First-principles data

Task: estimate the DFT (r2SCAN) result for cubic BAs in F-43m.
Answer: electron band mass 0.28 m0

Q: What does DFT-LDA give for wurtzite aluminum nitride?
A: The electron band mass is 0.32 m0.

Q: What does rev-vdW-DF2 give for boron nitride (BN) in Fmm2 (external pressure of 1 GPa)?
A: The electron band mass is 0.47 m0.

Q: What does DFT-LDA give for ScYN2 in R3m?
A: The electron band mass is 0.88 m0.

Task: estimate the DFT (PBE) result for CsZnPS4 in I-4.
Answer: electron band mass 1.45 m0

Q: What does DFT (PBEsol) give for InAlO3 in R3m ((0001)-plane biaxial strain: +1.2%)?
A: The electron band mass is 0.26 m0.

Task: estimate the PBEsol+D3 result for Ga2AlN3 in I-4m2.
Answer: electron band mass 0.21 m0

Q: What does LDA (VWN) give for BaAlGeH in P3m1 (+2% equibiaxial strain in (0001), other strain components zero)?
A: The electron band mass is 0.24 m0.

Task: estimate the DFT (PBEsol) result for InAl2As3 in I-4m2.
Answer: electron band mass 0.07 m0

Q: What does GLLB-SC give for cubic barium fluoride?
A: The electron band mass is 0.52 m0.

Task: estimate the LAK result for YGaN2 in P-4m2 ((110)-plane biaxial strain: +1.5%).
Answer: electron band mass 0.24 m0

Task: estimate the DFT (PBEsol) result for MgAl2O4 spinel in Fd-3m (-3% uniaxial strain along [001]).
Answer: electron band mass 0.38 m0

Q: What does DFT (PBEsol) give for GaAlP2 in P-4m2 (+1.2% biaxial strain in the (110) plane)?
A: The electron band mass is 0.35 m0.

In the lab, CdTe (zincblende, F-43m) at ambient pressure shows an electron mass of 0.1 m_e.
Q: What does DFT-LDA give for zinc-blende cadmium telluride in F-43m (external pressure of 1 GPa)?
A: The electron band mass is 0.05 m0.

Experimentally, unstrained InP (zincblende, F-43m) has an electron mass of 0.077 m_e (300 K).
Q: What does SCAN give for cubic indium phosphide in F-43m (ε_[001] = +1.5%, uniaxial)?
A: The electron band mass is 0.07 m0.

Experimentally, BP (zincblende, F-43m) at ambient pressure has an electron mass of 0.67 m_e (300 K).
Q: What does DFT (r2SCAN) give for cubic boron phosphide (external pressure of 20 GPa)?
A: The electron band mass is 0.30 m0.